Calculated properties

| Compound | Symmetry | Case | Theory | Remark | Result |
|---|---|---|---|---|---|
| CoSnTeO6 | P-31c | - | r2SCAN+U | without LO-TO splitting | top optical phonon 698 cm⁻¹ |
| MgAlB14 | Imma | at 300 K | DFT-r2SCAN | - | cubic forces at classical thermal displacements percent of harmonic 13; four phonon percent of heat carrying phonons scattering 10; tunnelling percent of conductivity 6 |
| Rb3CeAc2S6 (rubidium cerium actinium sulfide) | C2/m, No. 12 | - | r2SCAN+rVV10 | - | vibrational free energy (50 K) 25 meV/atom; vibrational free energy (100 K) 20 meV/atom; vibrational free energy (200 K) -4 meV/atom; vibrational free energy (298 K) -39 meV/atom; vibrational free energy (600 K) -190 meV/atom; vibrational free energy (1000 K) -449 meV/atom |
| LaNi4Si (lanthanum nickel silicide) | Cmmm, No. 65 | - | DFT-r2SCAN | - | highest phonon frequency 367 cm-1; mean phonon frequency 184 cm-1; Debye temperature of the mean phonon frequency 352 K; widest phonon gap 55 cm-1; zero point energy 34.1 meV/atom; isochoric specific heat at 298 K 0.346 J/(g K) |
| AuPS4 | P-1, No. 2 | hole transport | r2SCAN + spin-orbit coupling | The undoped crystal's own electrons and holes change the coefficient by 10 μV/K or more up to 10¹⁸ per cm³ at 900 K, and the second set's often at heavier doping and lower temperature too. Those values hang on the gap, and on giving electrons and holes the same relaxation time. r2SCAN usually makes a gap too narrow. HSE06 gives these bands a gap of 1.90 eV | highest power factor over relaxation time (300 K) 4.6 ×10¹⁰ W/(m K² s); highest power factor over relaxation time (600 K) 12 ×10¹⁰ W/(m K² s); highest power factor over relaxation time (900 K) 16 ×10¹⁰ W/(m K² s) |
| Mo2Si4O7(PO4)4 | P-1, No. 2 | - | r2SCAN+U | - | energy above hull 7 meV/atom; density 2.89 g/cm³ |
| SrZnV2O7 (strontium zinc vanadium oxide) | P21/c, No. 14 | temp. 300 K | DFT-r2SCAN | - | lattice thermal conductivity within one 100 nm grain (a) 1.4 W/(m K); lattice thermal conductivity within one 100 nm grain (b) 2.0 W/(m K); lattice thermal conductivity within one 100 nm grain (c) 1.5 W/(m K) |
| Pt5InSi | P4/mmm | - | DFT-r2SCAN | without LO-TO splitting | top optical phonon 366 cm⁻¹ |
| Pd5InP (palladium indium phosphide) | P4/mmm, No. 123 | - | r2SCAN + spin-orbit coupling | The undoped crystal's own electrons and holes change the coefficient by 10 μV/K or more up to 10²¹ per cm³ at 300 K, up to 10²¹ at 600 K and up to 10²¹ at 900 K, and the second set's often at heavier doping and lower temperature too. Those values, of which some even have their sign reversed, hang on the overlap, and on giving electrons and holes the same relaxation time. r2SCAN can close a real gap | undoped Seebeck coefficient (a, 300 K) -1 μV/K; undoped Seebeck coefficient (a, 600 K) -2 μV/K; undoped Seebeck coefficient (a, 900 K) -4 μV/K; undoped Seebeck coefficient (c, 300 K) -2 μV/K; undoped Seebeck coefficient (c, 600 K) -4 μV/K; undoped Seebeck coefficient (c, 900 K) -6 μV/K |
| Sr2AlSi3 | Imm2 | - | DFT-r2SCAN | - | resistivity at 300 K (a) 25 μΩ cm; resistivity at 300 K (b) 46 μΩ cm; resistivity at 300 K (c) 56 μΩ cm |
| Cs2PdI2Cl4 | I4/mmm, No. 139 | - | r2SCAN + spin-orbit coupling | The undoped crystal's own electrons and holes change the coefficient by 10 μV/K or more up to 10¹⁸ per cm³ at 600 K and up to 10¹⁹ at 900 K, and the second set's often at heavier doping and lower temperature too. Those values, of which some even have their sign reversed, hang on the gap, and on giving electrons and holes the same relaxation time. r2SCAN usually makes a gap too narrow. HSE06 gives these bands a gap of 1.30 eV | undoped conductivity over relaxation time (600 K) 0.020 ×10¹⁸ per Ω m s; undoped conductivity over relaxation time (900 K) 0.36 ×10¹⁸ per Ω m s |
| ω-hafnium | - | temp. 600 K | DFT-r2SCAN | - | median speed (heat carriers along the worst direction) 1.4 km/s; median lifetime (heat carriers along the worst direction) 5.7 ps |
| double perovskite La2MgHfO6 | - | - | DFT-r2SCAN | - | energy above hull 0.0 meV/atom; cohesive energy 6.93 eV/atom; density 7.28 g/cm³; formation energy with spin-orbit coupling -3.634 eV/atom |
| La2ZnPtO6 | R-3 | - | DFT-r2SCAN | - | vibrational free energy (50 K) 55 meV/atom; vibrational free energy (100 K) 52 meV/atom; vibrational free energy (200 K) 40 meV/atom; vibrational free energy (298 K) 18 meV/atom; vibrational free energy (600 K) -85 meV/atom; vibrational free energy (1000 K) -278 meV/atom |
| NiInTeO6 | P42nm, No. 102 | - | r2SCAN+U | without LO-TO splitting | top optical phonon 747 cm⁻¹ |
| Zr3Pd4Bi2Sb2 | I-42m | - | DFT-r2SCAN | signs depend on the cell's orientation | piezoelectric strain coefficient (d14) 0.8 pC/N; piezoelectric strain coefficient (d36) 0.2 pC/N |
| BaLa2(Te3O8)(TeO3)2 | C2/c, No. 15 | - | DFT-r2SCAN | - | mean on site force constant (Ba) 82 N/m; mean on site force constant (La) 170 N/m; mean on site force constant (Te) 483 N/m; mean on site force constant (O) 193 N/m |
| luzonite-type In0.25Ga0.75N | - | temp. 300 K | DFT-r2SCAN | - | cubic forces at classical thermal displacements percent of harmonic 14; four phonon percent of heat carrying phonons scattering 5; tunnelling percent of conductivity 0.00 |
| AuInGeS3 | Cmcm | holes | HSE06 + spin-orbit coupling | - | Seebeck coefficient at 900 K (doping 1e+18 per cm³) 597 μV/K; Seebeck coefficient at 900 K (doping 1e+19 per cm³) 400 μV/K; Seebeck coefficient at 900 K (doping 1e+20 per cm³) 207 μV/K; Seebeck coefficient at 900 K (doping 1e+21 per cm³) 70 μV/K |
| niobium diantimonide (NbSb2) | C2/m, No. 12 | - | DFT-r2SCAN | without LO-TO splitting | top optical phonon 245 cm⁻¹ |
| CrSnO4 (chromium tin oxide) | P21/c, No. 14 | - | r2SCAN+U | without LO-TO splitting | top optical phonon 760 cm⁻¹ |
| SrZn2WN4 (strontium zinc tungsten nitride) | I-42m, No. 121 | - | DFT-r2SCAN | - | largest Pockels coefficient 4.66 pm/V; largest n3r 75.9 pm/V; largest n3r over the permittivity along the field 4.37 pm/V |
| ZrPtGe (zirconium platinum germanide) | F-43m, No. 216 | temp. 300 K | DFT-r2SCAN | - | lattice thermal conductivity 14 W/(m K); isotopically pure lattice thermal conductivity 15 W/(m K); lattice thermal conductivity in 100 nm grains 7.5 W/(m K); lattice thermal diffusivity 7.1 mm²/s; isochoric heat capacity 2.00 MJ/(m³ K); heat capacity weighted anharmonic linewidth percent of frequency 0.46 |
| ordered Mg0.125Zn0.875O | Cm, No. 8 | - | DFT-r2SCAN | signs depend on the cell's orientation | second-harmonic coefficient (d11) -15.3 pm/V; second-harmonic coefficient (d12) 5.88 pm/V; second-harmonic coefficient (d13) 5.79 pm/V; second-harmonic coefficient (d32) 0.96 pm/V; second-harmonic coefficient (d33) -0.92 pm/V; second-harmonic coefficient (d31) -0.04 pm/V |